1. Ti6BN3 [P21/m]: DFT-r2SCAN magnetic moment 0.00 μB/atom
2. NbRu [P4/mmm, no. 123]: DFT-r2SCAN magnetic moment 0.21 μB/atom
3. TiGa₃₁Sb₂₄As₈ [P1, no. 1]: r2SCAN+rVV10 (remark: the magnetic order is undecided) magnetic moment 0.02 μB/atom
4. BaAl₄S₇ [Pmn2₁, no. 31]: DFT-r2SCAN magnetic moment 0.00 μB/atom
5. Ca₂Al₇ [R3̄m, no. 166]: DFT (LDA) magnetic moment 0.00 μB/atom
6. Ca2NbO4 [Pbam]: DFT-r2SCAN magnetic moment 0.00 μB/atom
7. Ca2RuZn3 [R-3m]: DFT-r2SCAN magnetic moment 0.00 μB/atom
8. Ba₂ZnMoO₆ [Fm3̄m, no. 225]: r2SCAN+rVV10 magnetic moment 0.00 μB/atom
9. ordered Zr₀.₇₅Ti₀.₂₅N [R3̄m, no. 166]: DFT-r2SCAN magnetic moment 0.00 μB/atom
10. ZrSe₂ [P3̄m1, no. 164]: HSE06+D3 magnetic moment 0.00 μB/atom
11. NaSrBi₂ [P4/nmm, no. 129]: r2SCAN+rVV10 magnetic moment 0.00 μB/atom
12. NaAg₇Au₈F₃₂ [I422, no. 97]: PBE0 magnetic moment 0.00 μB/atom